Relaxed structures from a DFT study of COH adsorbed on Al-terminated NiAl(100)

They can include metastable forms and reference structures, such as a clean host or a free molecule. Learned potentials proposed many of the starting structures, and made any amorphous part.

A slab (Al48CHNi36O), relaxed in rev-vdW-DF2 with the first 48 atoms held:
87
Lattice="10.3862 0 0 -3.9947 9.5872 0 0 0 25" pbc="T T F"
Al 1.997 0.4 6
Al 5.992 1.198 6
Al -0.399 1.997 6
Al 3.595 2.796 6
Al 7.59 3.595 6
Al 1.198 4.394 6
Al 5.193 5.193 6
Al -1.198 5.992 6
Al 2.796 6.791 6
Al 6.791 7.59 6
Al 0.399 8.389 6
Al 4.394 9.188 6
Ni 0 0 7.44
Ni 3.995 0.799 7.44
Ni 7.989 1.598 7.44
Ni 1.598 2.397 7.44
Ni 5.593 3.196 7.44
Ni -0.799 3.995 7.44
Ni 3.196 4.794 7.44
Ni 7.19 5.593 7.44
Ni 0.799 6.392 7.44
Ni 4.794 7.19 7.44
Ni -1.598 7.989 7.44
Ni 2.397 8.788 7.44
Al 1.997 0.4 8.881
Al 5.992 1.198 8.881
Al -0.399 1.997 8.881
Al 3.595 2.796 8.881
Al 7.59 3.595 8.881
Al 1.198 4.394 8.881
Al 5.193 5.193 8.881
Al -1.198 5.992 8.881
Al 2.796 6.791 8.881
Al 6.791 7.59 8.881
Al 0.399 8.389 8.881
Al 4.394 9.188 8.881
Ni 0 0 10.321
Ni 3.995 0.799 10.321
Ni 7.989 1.598 10.321
Ni 1.598 2.397 10.321
Ni 5.593 3.196 10.321
Ni -0.799 3.995 10.321
Ni 3.196 4.794 10.321
Ni 7.19 5.593 10.321
Ni 0.799 6.392 10.321
Ni 4.794 7.19 10.321
Ni -1.598 7.989 10.321
Ni 2.397 8.788 10.321
Al 2.025 0.347 11.756
Al 6.024 1.196 11.817
Al -0.459 2.003 11.755
Al 3.658 2.788 11.75
Al 7.562 3.594 11.816
Al 1.166 4.449 11.75
Al 5.191 5.177 11.779
Al -1.213 6.021 11.817
Al 2.782 6.783 11.779
Al 6.804 7.599 11.782
Al 0.409 8.363 11.816
Al 4.398 9.203 11.782
Ni 1.603 2.404 12.868
Ni 0.03 0.045 13.221
Ni 3.166 4.75 13.198
Ni 4.79 7.185 13.213
Ni 4.008 0.793 13.264
Ni -0.81 4.004 13.264
Ni 7.12 5.632 13.26
Ni 2.461 8.739 13.26
Ni 8.05 1.639 13.416
Ni 5.543 3.153 13.4
Ni 0.779 6.33 13.401
Ni -1.582 8.062 13.417
Al 1.97 0.575 14.64
Al -0.228 2.039 14.64
Al 3.435 2.764 14.633
Al 1.229 4.232 14.632
Al 5.12 5.196 14.643
Al 2.827 6.725 14.643
Al 6.754 7.644 14.638
Al 4.459 9.175 14.638
Al 6.002 1.136 14.666
Al 7.582 3.658 14.668
Al -1.26 5.977 14.666
Al 0.46 8.407 14.669
C 1.6 2.401 15.777
O 1.542 2.311 17.195
H 2.024 3.063 17.586

A slab (Al48CHNi36O), relaxed in rev-vdW-DF2 with the first 48 atoms held:
87
Lattice="10.3862 0 0 -3.9947 9.5872 0 0 0 25" pbc="T T F"
Al 1.997 0.4 6
Al 5.992 1.198 6
Al -0.399 1.997 6
Al 3.595 2.796 6
Al 7.59 3.595 6
Al 1.198 4.394 6
Al 5.193 5.193 6
Al -1.198 5.992 6
Al 2.796 6.791 6
Al 6.791 7.59 6
Al 0.399 8.389 6
Al 4.394 9.188 6
Ni 0 0 7.44
Ni 3.995 0.799 7.44
Ni 7.989 1.598 7.44
Ni 1.598 2.397 7.44
Ni 5.593 3.196 7.44
Ni -0.799 3.995 7.44
Ni 3.196 4.794 7.44
Ni 7.19 5.593 7.44
Ni 0.799 6.392 7.44
Ni 4.794 7.19 7.44
Ni -1.598 7.989 7.44
Ni 2.397 8.788 7.44
Al 1.997 0.4 8.881
Al 5.992 1.198 8.881
Al -0.399 1.997 8.881
Al 3.595 2.796 8.881
Al 7.59 3.595 8.881
Al 1.198 4.394 8.881
Al 5.193 5.193 8.881
Al -1.198 5.992 8.881
Al 2.796 6.791 8.881
Al 6.791 7.59 8.881
Al 0.399 8.389 8.881
Al 4.394 9.188 8.881
Ni 0 0 10.321
Ni 3.995 0.799 10.321
Ni 7.989 1.598 10.321
Ni 1.598 2.397 10.321
Ni 5.593 3.196 10.321
Ni -0.799 3.995 10.321
Ni 3.196 4.794 10.321
Ni 7.19 5.593 10.321
Ni 0.799 6.392 10.321
Ni 4.794 7.19 10.321
Ni -1.598 7.989 10.321
Ni 2.397 8.788 10.321
Al 1.209 4.359 11.745
Al 2.834 6.8 11.727
Al 4.384 9.188 11.739
Al 1.999 0.414 11.79
Al 5.956 1.222 11.8
Al -0.401 1.996 11.751
Al 3.615 2.764 11.798
Al 7.576 3.606 11.795
Al 5.239 5.185 11.792
Al -1.222 5.984 11.763
Al 6.781 7.573 11.777
Al 0.374 8.436 11.775
Ni 0.833 6.372 12.979
Ni 7.99 1.591 13.175
Ni 1.59 2.438 13.237
Ni 3.229 4.787 13.153
Ni -1.644 8.014 13.248
Ni 2.408 8.805 13.183
Ni 6.324 9.571 13.178
Ni -0.753 3.954 13.281
Ni 4.762 7.22 13.272
Ni 5.565 3.175 13.412
Ni 7.267 5.623 13.352
Ni 3.939 0.785 13.489
Al 1.873 0.379 14.645
Al -0.418 1.967 14.608
Al 7.64 3.569 14.628
Al 5.196 5.24 14.613
Al -1.067 6.003 14.613
Al 2.736 6.781 14.576
Al 0.43 8.289 14.615
Al 4.348 9.213 14.636
Al 6.039 1.144 14.669
Al 3.515 2.864 14.702
Al 1.257 4.454 14.748
Al 6.773 7.627 14.655
C 0.838 6.397 15.176
O 2.381 3.573 16.068
H 2.758 4.146 16.764

A slab (Al48CHNi36O), relaxed in rev-vdW-DF2 with the first 48 atoms held:
87
Lattice="10.3862 0 0 -3.9947 9.5872 0 0 0 25" pbc="T T F"
Al 1.997 0.4 6
Al 5.992 1.198 6
Al -0.399 1.997 6
Al 3.595 2.796 6
Al 7.59 3.595 6
Al 1.198 4.394 6
Al 5.193 5.193 6
Al -1.198 5.992 6
Al 2.796 6.791 6
Al 6.791 7.59 6
Al 0.399 8.389 6
Al 4.394 9.188 6
Ni 0 0 7.44
Ni 3.995 0.799 7.44
Ni 7.989 1.598 7.44
Ni 1.598 2.397 7.44
Ni 5.593 3.196 7.44
Ni -0.799 3.995 7.44
Ni 3.196 4.794 7.44
Ni 7.19 5.593 7.44
Ni 0.799 6.392 7.44
Ni 4.794 7.19 7.44
Ni -1.598 7.989 7.44
Ni 2.397 8.788 7.44
Al 1.997 0.4 8.881
Al 5.992 1.198 8.881
Al -0.399 1.997 8.881
Al 3.595 2.796 8.881
Al 7.59 3.595 8.881
Al 1.198 4.394 8.881
Al 5.193 5.193 8.881
Al -1.198 5.992 8.881
Al 2.796 6.791 8.881
Al 6.791 7.59 8.881
Al 0.399 8.389 8.881
Al 4.394 9.188 8.881
Ni 0 0 10.321
Ni 3.995 0.799 10.321
Ni 7.989 1.598 10.321
Ni 1.598 2.397 10.321
Ni 5.593 3.196 10.321
Ni -0.799 3.995 10.321
Ni 3.196 4.794 10.321
Ni 7.19 5.593 10.321
Ni 0.799 6.392 10.321
Ni 4.794 7.19 10.321
Ni -1.598 7.989 10.321
Ni 2.397 8.788 10.321
Al 1.978 0.404 11.773
Al 6 1.209 11.754
Al -0.418 1.992 11.777
Al 3.581 2.812 11.771
Al 7.584 3.585 11.772
Al 1.194 4.417 11.78
Al 5.195 5.175 11.777
Al -1.19 6.003 11.776
Al 2.807 6.777 11.774
Al 6.813 7.595 11.779
Al 0.391 8.376 11.759
Al 4.413 9.18 11.772
Ni 4.011 0.79 13.134
Ni 2.38 8.801 13.142
Ni 1.549 2.431 13.234
Ni -0.818 4.002 13.229
Ni 7.205 5.578 13.226
Ni 4.846 7.157 13.235
Ni 7.961 1.559 13.28
Ni 5.568 3.156 13.277
Ni 3.196 4.794 13.31
Ni 0.823 6.439 13.304
Ni -1.564 8.03 13.3
Ni -3.995 9.586 13.309
Al 2.028 0.456 14.613
Al -0.436 2.01 14.63
Al 3.562 2.748 14.615
Al 7.583 3.587 14.62
Al 1.171 4.418 14.628
Al 5.221 5.163 14.63
Al -1.198 5.993 14.615
Al 2.838 6.841 14.613
Al 6.826 7.573 14.627
Al 4.364 9.137 14.616
Al 5.979 1.183 14.678
Al 0.416 8.418 14.698
C 5.178 0.026 16.1
O 1.138 9.569 17.429
H 5.622 0.735 17.822
